Formula; Symmetry; Case; Functional; Remark; Result
tetragonal PtAu5Ag4 (110) surface; #123; thickness t = 8.1 Å; DFT (r2SCAN); doubtful; electronic density of states near the Fermi level (within about 0.2 eV) 0.366 states/eV per atom
orthorhombic Si4C3Ge; #25; -; r2SCAN+rVV10; -; electronic density of states near the Fermi level (within about 0.4 eV) 0.095 states/eV per atom
orthorhombic In2GaTe2Se (100) surface; #44; thickness t = 4.2 Å; hybrid DFT (HSE06); doubtful; electronic density of states near the Fermi level (within about 0.2 eV) 0.354 states/eV per atom
monoclinic Pd3Zn2O8 (110) surface; #12; thickness t = 10.0 Å; DFT-PBEsol; doubtful: the gap is so narrow that the bands may be crossed or inverted; calculated band gap 0.02 eV
trigonal W3MoCrN5; #156; point defect Ta(W) (site 2 of 3), 1 of 12 replaced; r2SCAN+SOC; -; substitution energy -2.45 eV
tetragonal ordered CdS0.8Se0.2 (100) surface; #82; thickness t = 18.6 Å; r2SCAN+rVV10; -; γ_surf 0.92 J/m²
NbPd; C2/m; (100) surface, 13.6 Å film; hybrid DFT (HSE06); doubtful: it includes the strain energy of another functional's geometry; γ_surf 1.94 J/m²
hexagonal MgSc2N; #194; -; PET-OMat-S (machine-learned potential); -; "elastic stiffness constant C44 18.01 GPa; VRH Poisson's ratio 0.291; aggregate compressional wave velocity V_P 6.399 km/s; transverse sound velocity v_t of the polycrystalline aggregate 3.471 km/s; Θ_D (elastic) 440.8 K"
Hf3Co; Cmcm; Rh substituting for Co, 16.7% Rh; DFT (r2SCAN); -; "length of lattice vector a 3.233 Å; unit cell dimension b 10.86 Å; unit-cell edge length c 8.799 Å; doped-site bond distance d_avg, averaged over the 6 nearest neighbours 2.654 Å; relative change in volume per atom 0.976 %"
Ti3Ir2RhIn3; P-62m; -; rMS-RPBEl; doubtful: the average over energy may be far from the value at the Fermi level itself, and can even change the other way; electronic density of states near the Fermi level (within about 0.4 eV) 0.529 states/eV per atom
monoclinic Ac2CoCuO6; #12; point defect V(O)^0 (site 1 of 2), 40 atoms/cell; DFT-PBEsol; -; "electronic density of states near the Fermi level (within about 0.4 eV) 0.547 states/eV per atom; spin polarisation in the vicinity of the Fermi level -55.88 %; maximum spin magnetic moment on a single atom 1.431 Bohr magnetons"
GaAl2BAs4; Pmm2; neutral As-on-Al antisite, 64-atom cell; DFT (r2SCAN); -; "calculated largest energy gap near the Fermi level 0.640 eV; calculated energy separation between the highest filled and lowest empty states 0.059 eV"
monoclinic Ca3Ga4Al2; #12; -; HISS; -; electronic density of states near the Fermi level (within about 0.4 eV) 0.291 states/eV per atom
MgZr6Al; P4/mmm; Mn substituting for Mg, 1 in 4; DFT (r2SCAN); -; "length of lattice vector a 4.424 Å; unit-cell edge length c 8.821 Å; doped-site bond distance d_avg, averaged over the 12 nearest neighbours 3.125 Å; relative change in volume per atom -0.555 %"
Sr2CrN3; P-1; (001) surface, 18.1 Å film; r2SCAN+rVV10; -; ionization potential (IP) 3.35 eV
hexagonal InCuGa2O4 (11-20) surface; #187; thickness t = 7.5 Å; hybrid DFT (HSE06); -; calculated band gap 0.00 eV